Formula & Symmetry & System & Functional & Result \\
\hline
Au$_{2}$Cu$_{4}$Sn$_{3}$Bi$_{3}$ & P3m1, no. 156 & $\mathrm{Ag_{Au}}$ (next to 6 Bi and 2 Cu), 1 in 6 & GGA-PBEsol & substitution energy 0.29 eV \\
LaY$_{5}$N$_{6}$ & C2/m, no. 12 & $\mathrm{Hf_{Y}}$ (site 2 of 3), 1 in 20 & r2SCAN+SOC & substitution energy -0.30 eV \\
NpSe$_{3}$ & P2$_{1}$/m, no. 11 & - & HSE06+D3(BJ) & net magnetic moment 0.75 μB per atom \\
HfNi$_{8}$ & I4/mmm, no. 139 & - & HISS & density of states within about 0.2 eV of the Fermi level 0.262 states/eV per atom; spin polarisation near the Fermi level -34.78 %; largest spin moment on one atom 0.717 μB \\